Calculated properties

ordered Sn0.5Ge0.5S2 (space group Pban) by G₀W₀@r2SCAN -> computed G0W0 band gap 2.50 eV
CsAg (space group Cmcm) by HSE06+D3 -> cell volume per atom 41 Å³ per atom
N2H8ThW6S20Br14 (space group P-1), (-111) surface by band alignment (HSE06, as a correction to r2SCAN+rVV10) (remark: about 0.7 eV less on a face of like energy) -> HER driving force of conduction-band electrons at pH 7 from HSE06 1.16 eV
Sr3As2S6 (space group C2/c), (2 0 -1) slab by r2SCAN+rVV10 -> electron affinity (semilocal DFT) 3.44 eV, ionisation energy I at the semilocal level 4.85 eV